At the PBEsol level, the (100) surface of PbZnPF in P4/nmm, #129 (t_film = 4.0 Å) shows a mean distance to the nearest neighbour of 2.296 Å, a distance between the film's outermost nuclei of 1.989 Å and a shortest distance between two atoms of 2.245 Å.

At the PBEsol level, CuSn4 in Ccce, #68 shows a volume of 23.2 Å³/atom.

At the PBE0@PBE level, the (111) surface of Mg3P2 in Pn-3m (3.5 Å film) shows an electron affinity of 2.37 eV.

According to PBEsol, oxygen at the nitrogen position (O_N) in delta′-dititanium nitride (1-in-10 replacement) has a lattice constant a of 4.106 Å, a lattice constant c of 8.754 Å, a mean distance from the doped site to its 6 nearest neighbours of 2.065 Å and a change in volume per atom of -0.191 %.